DFT results

LDA gives a bilayer of α-In2Se3-type In2S3 (fourfold side down) sliding from AbBcA BaAcB to AbBcA CbBaC stacking (sites labeled bottom to top, uppercase for anions and lowercase for cations) (remark: not checked against measurements; rough, as the gap is nearly or fully closed; a layer's own planes slip at some shifts, so it may keep its form only by symmetry) an electrostatic potential step change (top − bottom, in vacuum) of -2.7 mV, a switchable 2D polarisation (half the magnitude of the change in vertical dipole per unit area) of 0.012 pC/m and a peak interlayer shear stress (out of AbBcA BaAcB stacking) of 366 MPa. HSE06-D3(BJ) on r2SCAN+rVV10 geometries gives a HfS₂ bilayer with antiparallel layers shifting laterally from AbC AcB to AbC BaC stacking order (under +4% biaxial strain, stacking listed bottom to top, anions in uppercase) (remark: not checked against measurements) an electrostatic potential step change (top − bottom, in vacuum) of 19.9 mV and a switchable 2D polarisation (half the magnitude of the change in vertical dipole per unit area) of 0.088 pC/m. HSE06-D3(BJ) on r2SCAN+rVV10 geometries predicts that a parallel WSe₂ bilayer whose stacking order changes from AbA BcB to AbA CaC as one layer slides over the other (out-of-plane pressure of 8 GPa, stacking labeled bottom to top, anions in uppercase) (remark: not checked against measurements) has an electrostatic potential step change (top − bottom, in vacuum) of 255.3 mV and a switchable 2D polarisation (half the magnitude of the change in vertical dipole per unit area) of 1.130 pC/m. HSE06-D3(BJ) on r2SCAN+rVV10 geometries predicts that an antiparallel bilayer of MgCl2 on H-MoTe2 sliding from AbA BaC to AbA CbA stacking (stacking listed bottom to top, anions in uppercase, layers strained to a common in-plane lattice constant) (remark: not checked against measurements) has an electrostatic potential step change (top − bottom, in vacuum) of 23.3 mV and a switchable 2D polarisation (half the magnitude of the change in vertical dipole per unit area) of 0.103 pC/m. rev-vdW-DF2 predicts that a parallel bilayer of ZrS2 on H-MoTe2 sliding from AbA BcA to AbA CaB stacking (stacking listed bottom to top, anions in uppercase, layers strained to a common in-plane lattice constant) (remark: not checked against measurements; rough, as the gap is nearly or fully closed) has an electrostatic potential step change (top − bottom, in vacuum) of 22.2 mV and a switchable 2D polarisation (half the magnitude of the change in vertical dipole per unit area) of 0.098 pC/m. HSE06-D3(BJ) on r2SCAN+rVV10 geometries gives an antiparallel bilayer of CdI2-type PbCl2 on InSe sliding from AbbA BaC to AbbA CbA stacking (sites lettered from the bottom, anions in capitals, strained to a common lattice) (remark: not checked against measurements) an electrostatic potential step change (top − bottom, in vacuum) of 34.2 mV and a switchable 2D polarisation (half the magnitude of the change in vertical dipole per unit area) of 0.151 pC/m. HSE06-D3(BJ) on r2SCAN+rVV10 geometries gives a parallel bilayer of ZrS2 on GaSe sliding from AbbA BcA to AbbA CaB stacking (sites lettered from the bottom, anions in capitals, strained to a common lattice) (remark: not checked against measurements) an electrostatic potential step change (top − bottom, in vacuum) of 38.3 mV and a switchable 2D polarisation (half the magnitude of the change in vertical dipole per unit area) of 0.169 pC/m. HSE06-D3(BJ) on r2SCAN+rVV10 geometries gives a parallel bilayer of CdI2-type ZnCl2 on H-MoTe2 sliding from AbA BcA to AbA CaB stacking (stacking listed bottom to top, anions in uppercase, layers strained to a common in-plane lattice constant) (remark: not checked against measurements) an electrostatic potential step change (top − bottom, in vacuum) of 15.6 mV and a switchable 2D polarisation (half the magnitude of the change in vertical dipole per unit area) of 0.069 pC/m. HSE06-D3(BJ) on r2SCAN+rVV10 geometries predicts that a bilayer of H-WSTe (S-W-Te from the bottom) on WSe2 sliding from AbA BaB to AbA CbC stacking (stacking listed bottom to top, anions in uppercase, layers strained to a common in-plane lattice constant) (remark: not checked against measurements) has an electrostatic potential step change (top − bottom, in vacuum) of -23.9 mV and a switchable 2D polarisation (half the magnitude of the change in vertical dipole per unit area) of 0.106 pC/m. HSE06-D3(BJ) on r2SCAN+rVV10 geometries predicts that 2L H-MoTe₂ (parallel, AbA BcB → AbA CaC sliding) (out-of-plane pressure of 2 GPa, stacking labeled bottom to top, anions in uppercase) (remark: not checked against measurements) has an electrostatic potential step change (top − bottom, in vacuum) of 164.1 mV and a switchable 2D polarisation (half the magnitude of the change in vertical dipole per unit area) of 0.727 pC/m. HSE06-D3(BJ) on r2SCAN+rVV10 geometries gives a bilayer of WSSe (Se-W-S from the bottom) on MoSSe (S-Mo-Se from the bottom) sliding from AbA BcB to AbA CaC stacking (stacking listed bottom to top, anions in uppercase, layers strained to a common in-plane lattice constant) (remark: not checked against measurements) an electrostatic potential step change (top − bottom, in vacuum) of 67.6 mV and a switchable 2D polarisation (half the magnitude of the change in vertical dipole per unit area) of 0.299 pC/m. HSE06-D3(BJ) on r2SCAN+rVV10 geometries predicts that a bilayer of α-In2Se3 (fourfold side down) on α-In2Se3 (fourfold side up) sliding from AcBbA BcCaB to AcBbA CaAbC stacking (under a vertical pressure of 4 GPa, sites lettered from the bottom, anions in capitals) (remark: not checked against measurements; a layer's own planes slip at some shifts, so it may keep its form only by symmetry) has an electrostatic potential step change (top − bottom, in vacuum) of -0.3 mV and a switchable 2D polarisation (half the magnitude of the change in vertical dipole per unit area) of 0.001 pC/m. HSE06-D3(BJ) on r2SCAN+rVV10 geometries gives a PtS₂ bilayer with antiparallel layers shifting laterally from AbC AcB to AbC BaC stacking order (out-of-plane pressure of 8 GPa, stacking labeled bottom to top, anions in uppercase) (remark: not checked against measurements) an electrostatic potential step change (top − bottom, in vacuum) of -404.6 mV and a switchable 2D polarisation (half the magnitude of the change in vertical dipole per unit area) of 1.791 pC/m. optB86b-vdW predicts that an antiparallel bilayer of HfS2 on H-MoTe2 sliding from AbA BaC to AbA CbA stacking (stacking listed bottom to top, anions in uppercase, layers strained to a common in-plane lattice constant) (remark: not checked against measurements; rough, as the gap is nearly or fully closed) has an electrostatic potential step change (top − bottom, in vacuum) of -30.1 mV and a switchable 2D polarisation (half the magnitude of the change in vertical dipole per unit area) of 0.133 pC/m. HSE06-D3(BJ) on r2SCAN+rVV10 geometries gives a bilayer of H-MoSTe (S-Mo-Te from the bottom) on MoSe2 sliding from AbA BaB to AbA CbC stacking (stacking listed bottom to top, anions in uppercase, layers strained to a common in-plane lattice constant) (remark: not checked against measurements) an electrostatic potential step change (top − bottom, in vacuum) of -32.9 mV and a switchable 2D polarisation (half the magnitude of the change in vertical dipole per unit area) of 0.145 pC/m. HSE06-D3(BJ) on r2SCAN+rVV10 geometries predicts that a parallel bilayer of MoSe2 sliding from AbA BcB to AbA CaC stacking (under a vertical pressure of 1 GPa, sites lettered from the bottom, anions in capitals) (remark: not checked against measurements) has an electrostatic potential step change (top − bottom, in vacuum) of 122.0 mV and a switchable 2D polarisation (half the magnitude of the change in vertical dipole per unit area) of 0.540 pC/m.